Calculated properties

CaAt2 (calcium astatide) [P-3m1] (+3% equibiaxial strain in (0001), other strain components zero) was studied in HSE06+BSE, where its refractive index at 589 nm with excitons equals 2.318.
Within HISS, Zn8AlGa [C2/m] (-1.5% (001) biaxial strain) is found to have a calculated band gap of 0.00 eV.